Simulation summary

According to PBEsol, Ga4Al2SbAs5 (C2) has a heat of formation of -0.03 eV atom⁻¹. According to MS0, tetragonal ScZr3Sn2 (P-4m2, #115) has a heat of formation of -0.53 eV atom⁻¹. According to vdW-DF-cx, orthorhombic Mo4Pt3Cu (Cmm2, #35) (remark: doubtful: it includes the strain energy of another functional's geometry) has a heat of formation of -0.21 eV atom⁻¹. At the HSE06 level, cubic Mg3AuN (Pm-3m, #221) shows a heat of formation of -0.55 eV atom⁻¹. According to LDA, Sb2Al2PAs3 (R3m) has a heat of formation of -0.01 eV atom⁻¹. According to mBEEF, tetragonal AgCuCdSiTe4 (I-4, #82) has a heat of formation of -0.25 eV atom⁻¹. At the r²SCAN+D3(BJ)-ATM level, Cd3SSe2 (P3m1) shows a heat of formation of -0.77 eV atom⁻¹. At the r²SCAN level, monoclinic NaAsS2 (C2/c, #15) shows a heat of formation of -0.71 eV atom⁻¹. At the PET-OMat-S (machine-learned potential) level, trigonal Ga3As2Sb (P3m1, #156) shows a heat of formation of -0.24 eV atom⁻¹. According to PET-MAD-S 1.6 (machine-learned potential), tetragonal LuSc2InN4 (P4/mmm, #123) has a heat of formation of -1.61 eV atom⁻¹. At the PET-OMAD-S (machine-learned potential) level, trigonal Hf4S2Se5Te (P3m1, #156) (remark: doubtful: it includes the strain energy of another functional's geometry) shows a heat of formation of -1.33 eV atom⁻¹. At the PET-MAD-S 1.6 (machine-learned potential) level, tetragonal LiZn2AlSe4 (I-4, #82) shows a heat of formation of -1.06 eV atom⁻¹. According to MS1, LaIrGe (P63/mmc) (remark: doubtful: it includes the strain energy of another functional's geometry) has a heat of formation of -0.83 eV atom⁻¹. At the PET-OMat-S (machine-learned potential) level, hexagonal Zn3Al (P6_3/mmc, #194) shows a heat of formation of 0.03 eV atom⁻¹. At the r²SCAN level, monoclinic La4O2TeS3 (Cm, #8) shows a heat of formation of -2.84 eV atom⁻¹. At the PBEsol level, rhombohedral BaLa2HfO6 (R3, #146) shows a heat of formation of -3.32 eV atom⁻¹. According to LAK, tetragonal Hg4S3Se (I4/mmm, #139) has a heat of formation of 0.14 eV atom⁻¹. According to r²SCAN+rVV10, triclinic InB3AsPSb2 (P1, #1) has a heat of formation of 0.21 eV atom⁻¹. According to r²SCAN, cubic sodium selenoantimonate (I-43m, #217) has a heat of formation of -0.89 eV atom⁻¹. At the AM05 level, tetragonal perovskite SrNbO3 (I4/mcm, #140) (remark: doubtful: it includes the strain energy of another functional's geometry) shows a heat of formation of -2.82 eV atom⁻¹. At the r²SCAN level, orthorhombic NbAl (Pnma, #62) shows a heat of formation of -0.31 eV atom⁻¹. At the LDA level, tetragonal Nb2PdNiZn2In2 (P-4m2, #115) shows a heat of formation of -0.04 eV atom⁻¹. At the PBEsol level, rhombohedral Sn7Si3 (R3m, #160) shows a heat of formation of 0.11 eV atom⁻¹. At the HSE06 level, rhombohedral GaB3N3As (R3m, #160) shows a heat of formation of -0.25 eV atom⁻¹.